Calculated properties

tetragonal Ta<sub>4</sub>W<sub>2</sub>OsSi<sub>2</sub> (I4/mcm, tetragonal), spin polarization neglected / DFT (PBE) / formation enthalpy: -0.29 eV per atom
monoclinic Na<sub>2</sub>Nb<sub>3</sub>Tc<sub>3</sub>Te<sub>6</sub> (Pm, monoclinic) / r2SCAN+rVV10 / formation enthalpy: -0.61 eV per atom
monoclinic Rb<sub>2</sub>Tl<sub>8</sub>S<sub>5</sub> (C2/m, monoclinic) / r2SCAN+rVV10 / formation enthalpy: -0.57 eV per atom
tetragonal Er<sub>2</sub>MgGe<sub>2</sub> (P4/mbm, tetragonal) / DFT (r2SCAN) / formation enthalpy: -0.86 eV per atom
hexagonal Cs<sub>2</sub>NaBi (P6<sub>3</sub>/mmc, hexagonal) / HSEsol / formation enthalpy: -0.46 eV per atom
rhombohedral LiOsF<sub>6</sub> (R-3, rhombohedral) / DFT (r2SCAN) / formation enthalpy: -2.37 eV per atom
Cu5Ti2I13 (P1) / r2SCAN+rVV10 / formation enthalpy: -0.48 eV per atom
FeCr2Br6 (Cc) / r2SCAN+U+rVV10 / formation enthalpy: -0.91 eV per atom
MgAlCrO4 (P4122) / r2SCAN+U / formation enthalpy: -2.95 eV per atom
tetragonal TiVSi (P4/nmm, tetragonal) / DFT (r2SCAN) / formation enthalpy: -0.71 eV per atom
tetragonal BaRhSbF (P4/nmm, tetragonal) / DFT (r2SCAN) / formation enthalpy: -2.08 eV per atom
orthorhombic MoCoB<sub>2</sub> (Pnma, orthorhombic) / DFT (r2SCAN) / formation enthalpy: -0.35 eV per atom
Fr2PdBr2Cl2 (Cmce) / r2SCAN+rVV10 / formation enthalpy: -1.49 eV per atom
tetragonal GdNiIrSi<sub>2</sub> (I-4m2, tetragonal) / DFT (r2SCAN) / formation enthalpy: -0.96 eV per atom
monoclinic Tm<sub>2</sub>O<sub>3</sub> (thulium oxide) (C2/m, monoclinic) / hybrid DFT (HSE06) / formation enthalpy: -3.75 eV per atom; vs experiment: Tm2O3 (C-type (bcc), Ia-3): formation enthalpy -1889 kJ/mol (298.15 K)
DyB2O4Cl (P-1) / r2SCAN+rVV10 / formation enthalpy: -2.96 eV per atom